Crystal & Symmetry & System & Theory & Remark & Result & observed \\
\hline
hexagonal WSi2 & P6222 & - & HSE06 hybrid DFT & - & calculated bandgap 0.45 eV & WSi2 (hexagonal, P6222): band gap 0.4 eV (film, resistivity vs temperature) \\
Ag$_4$BaSb$_2$ & R$\bar{3}$m, no. 166 & - & MACE-MPA-0 (machine-learned potential) & without LO-TO splitting & ω$_{max}$(Γ) 123 cm⁻¹ & - \\
InSc$_5$N$_6$ & P2/m, no. 10 & - & MACE-MPA-0 (machine-learned potential) & - & lowest optical phonon frequency at Γ (imaginary shown as negative) 121.5 cm⁻¹ & - \\
SnPb$_2$Br$_6$ & R$\bar{3}$m, no. 166 & at p = 3 GPa & r2SCAN+rVV10 & - & a-axis length 4.230 angstrom; unit-cell parameter c 53.74 angstrom; density 6.059 g/cm³; average nearest-neighbour interatomic distance 2.973 angstrom; distance from bromine to the closest atom in its first coordination shell 2.946 angstrom; longest Br–X distance (X = first-shell neighbor) 2.987 angstrom & - \\